Simulation summary

Compound & Case & Theory & Shortest H–Cl distance between the molecule and the surface (H in the molecule, Cl in the surface) [angstrom] \\
\hline
Cl-passivated Si(100)-2×1 with each dimer atom bonded to one Cl & butanethiol adsorbed, in-plane cell area 1.18 nm² & r2SCAN+rVV10 & 2.86 \\